- N dopant at the O site of amorphous In-Zn-O with cation ratio In:Zn = 1:3, charge 0, with N bonded to Zn at 1.95 Å, Zn at 1.96 Å, Zn at 2.01 Å, In at 2.07 Å: DFT (r2SCAN) (remark: a learned potential made the glass) Bader partial charge on that nitrogen -1.32 e
- N dopant at the O site of amorphous Ga-Zn-O with cation ratio Ga:Zn = 1:2, charge 0, with N bonded to Ga at 1.88 Å, Zn at 1.94 Å, Zn at 2.03 Å, Zn at 2.06 Å: DFT (r2SCAN) (remark: a learned potential made the glass) Bader partial charge on that nitrogen -1.23 e
- N on O's site in amorphous In-Zn oxide (In:Zn = 5:1), charge 0, with N bonded to In at 2.10 Å, In at 2.18 Å, In at 2.29 Å: DFT (r2SCAN) (remark: a learned potential made the glass) Bader partial charge on that nitrogen -1.13 e
- substitutional N at the O site in a-InGaZnO with In:Ga:Zn = 2:1:2, defect charge 0, one N–Zn bond (1.87 Å) and two N–In bonds (2.14, 2.20 Å): DFT (r2SCAN) (remark: a learned potential made the glass) Bader partial charge on that nitrogen -1.13 e
- N dopant at the O site of amorphous In-Zn-O with cation ratio In:Zn = 1:1, charge state 0, N–In bond lengths 2.15, 2.16 and 2.20 Å: DFT (r2SCAN) (remark: a learned potential made the glass) Bader partial charge on that nitrogen -1.08 e
- nitrogen-on-oxygen substitutional defect in InGaZnO4 (amorphous, low density, 5.53 g/cm³), charge 0, with N bonded to Zn at 1.84 Å, Ga at 1.93 Å, In at 2.18 Å: DFT (r2SCAN) (remark: a learned potential made the glass) Bader partial charge on that nitrogen -1.14 e
- substitutional N at the O site in a-InGaZnO with In:Ga:Zn = 2:2:1, charge state 0, N–In bond lengths 2.10, 2.15 and 2.19 Å: DFT (r2SCAN) (remark: a learned potential made the glass) Bader partial charge on that nitrogen -1.13 e
- N on O's site in amorphous Ga-Zn oxide (Ga:Zn = 2:1), charge 0, with N bonded to Ga at 1.92 Å, Ga at 1.93 Å, Ga at 1.95 Å: DFT (r2SCAN) (remark: a learned potential made the glass) Bader partial charge on that nitrogen -1.17 e
- N dopant at the O site of amorphous In-Zn-O with cation ratio In:Zn = 2:1, charge 0, with N bonded to Zn at 1.94 Å, Zn at 2.11 Å, In at 2.20 Å, In at 2.21 Å: DFT (r2SCAN) (remark: a learned potential made the glass) Bader partial charge on that nitrogen -1.19 e
- N dopant at the O site of amorphous In-Ga-O with cation ratio In:Ga = 2:1, charge state 0, N–In bond lengths 2.09, 2.12 and 2.16 Å: DFT (r2SCAN) (remark: a learned potential made the glass) Bader partial charge on that nitrogen -1.11 e
- substitutional N at the O site in a-InGaZnO with In:Ga:Zn = 2:1:1, charge 0, with N bonded to Zn at 2.00 Å, Zn at 2.04 Å, In at 2.16 Å, In at 2.19 Å: DFT (r2SCAN) (remark: a learned potential made the glass) Bader partial charge on that nitrogen -1.22 e
- N dopant at the O site of amorphous In-Zn-O with cation ratio In:Zn = 1:2, charge state 0, N–Zn bond lengths 1.88, 1.89 and 1.92 Å: DFT (r2SCAN) (remark: a learned potential made the glass) Bader partial charge on that nitrogen -1.14 e
- N dopant at the O site of amorphous In-Ga-O with cation ratio In:Ga = 1:5, charge state 0, bonded neighbors of N: Ga (1.90 Å), Ga (1.90 Å), In (2.19 Å): DFT (r2SCAN) (remark: a learned potential made the glass) Bader partial charge on that nitrogen -1.16 e
- N dopant at the O site of amorphous Ga-Zn-O with cation ratio Ga:Zn = 5:1, charge 0, with N bonded to Ga at 1.91 Å, Ga at 1.96 Å, Zn at 1.97 Å, Zn at 2.18 Å: DFT (r2SCAN) (remark: a learned potential made the glass) Bader partial charge on that nitrogen -1.25 e
- N dopant at the O site of amorphous In-Ga-O with cation ratio In:Ga = 1:1, charge state 0, bonded neighbors of N: Ga (1.99 Å), Ga (2.03 Å), In (2.15 Å): DFT (r2SCAN) (remark: a learned potential made the glass) Bader partial charge on that nitrogen -1.16 e
- N on O's site in amorphous In-Ga-Zn oxide (In:Ga:Zn = 2:3:1), charge 0, with N bonded to Ga at 1.97 Å, In at 2.14 Å, In at 2.28 Å, In at 2.29 Å: DFT (r2SCAN) (remark: a learned potential made the glass) Bader partial charge on that nitrogen -1.27 e